Simulation summary

Task: estimate the transition-state theory on rev-vdW-DF2//r2SCAN+rVV10 (no better than guessing on published processes) result for the initial uptake of bis(ethylcyclopentadienyl)ruthenium after the inhibitor trimethoxy(phenyl)silane (100 Pa; a layer with a one-molecule gap in each cell wherever it stays) on adsorbate-free TiN(100) versus a-Si3N4 with coverages of 4.3 NH2 nm⁻² and 4.3 NH nm⁻² (p_precursor = 10 Pa) (remark: this method missed its lab check on sticking probabilities; first steps on ideal surfaces, not a film's selectivity; one patch of a glass that a learned potential made; the slab has a lower form; this approach missed its lab check on selectivity; uptake on Si3N4 is rough; uptake on TiN(100) is rough).
Answer: lg of the uptake rate on TiN(100) relative to that on Si3N4, at 150 °C 19.3

Q: What does RPBE//rev-vdW-DF2 give for the ligand-dissociation step Ir(cyclo[C(CHCH3)CHCHCHCH])* ⟶ Ir* + cyclo[C(CHCH3)CHCHCHCH]* at the Ir(211) surface (remark: this method puts whole depositions too far uphill)?
A: The ΔE of reaction with adsorbates at infinite separation is 0.52 eV.

Task: estimate the scalar-relativistic ωB97M-V result for an isolated pair of neutral Ge and Pt atoms (lowest electronic state found, relative to the separate atoms) (remark: not checked against measurements).
Answer: interatomic potential at 0.8 Å 509.4 eV and interatomic potential at 0.9 Å 312.1 eV

Q: What does scalar-relativistic r2SCAN give for an isolated pair of neutral O and Mn atoms (lowest electronic state found, positive if the Mn end is positive)?
A: The dipole moment function μ(R) at R = 0.9 Å is -2.74 D, the dipole moment function μ(R) at R = 1 Å is -1.82 D, the dipole moment function μ(R) at R = 1.1 Å is -1.83 D, the dipole moment function μ(R) at R = 1.2 Å is 0.67 D, the dipole moment function μ(R) at R = 1.3 Å is 1.69 D and the dipole moment function μ(R) at R = 1.4 Å is 2.66 D.

Q: What does a mean-field microkinetic model on RPBE//rev-vdW-DF2 (worse than guessing on published processes) give for thermal ALD of WSi2 on Si-terminated tetragonal WSi2(112) from W((CH3)3CN)2(N(CH3)2)2, then SiHCl3, then H2 (doses: 10 Pa for 2 s then 100 Pa for 10 s then 100 Pa for 10 s, with 5 s purges) (remark: this model missed its lab check; growth from the precursor alone may be false; the model has no sink for the precursor's carbon, so any that stays limits growth; some by-products' volatility is assumed; saturation is unsure, as dense layers rebuild the surface; no growth of WSi2; that may be false, as this functional puts deposition too far uphill)?
A: The net Si atom uptake per ALD cycle at 100 °C is 0.00 atoms/nm², the net W atom uptake per ALD cycle at 100 °C is 0.00 atoms/nm², the net Si atom uptake per ALD cycle at 200 °C is 0.00 atoms/nm², the net W atom uptake per ALD cycle at 200 °C is 0.00 atoms/nm², the net Si atom uptake per ALD cycle at 300 °C is 0.00 atoms/nm² and the net W atom uptake per ALD cycle at 300 °C is 0.00 atoms/nm².

Q: What does DFT (r2SCAN) give for one H atom captured by the C monovacancy in tungsten carbide (P-6m2, #187) (H coordinated by 6 W and 8 C, vacancy formation energy included, H referenced to H2 gas and removed C to elemental C) (remark: not checked against measurements)?
A: The E_sol (no ZPE) is 2.90 eV and the solution energy E_sol including zero-point energy is 2.87 eV.

Task: estimate the r2SCAN ΔSCF on r2SCAN+rVV10 geometries result for a C atom (in C9H9O3Ru; bonded to 2 H and C, and to Ru of the surface) of the adsorbed product of the step Ru(dmbd)(CO)3 → C9H9O3Ru* + H* (Ru(dmbd)(CO)3 dissociates at a C-H bond of one of the diene's methyls; dmbd = 2,3-dimethylbutadiene) on Ru(0001), with a quarter layer of O in hcp hollows (2×2) (coverage 0.99 per nm²) (remark: its lab check passed, but had no case like this; the product may have lower forms).
Answer: C 1s BE (vs. E_F, one-point calibration to experiment) 283.08 eV

Q: What does r2SCAN+rVV10 give for wurtzite AlN doped with 33.3% Gd on the cation sites ((0001) film, ε_xx = ε_yy = -1%, single SQS cell (Al32Gd16N48))?
A: The Al effective coordination number is 3.9, the average bond length l_av of Al is 1.917 Å, the Gd effective coordination number is 4.0, the average bond length l_av of Gd is 2.251 Å, the N effective coordination number is 3.3 and the average bond length l_av of N is 1.958 Å.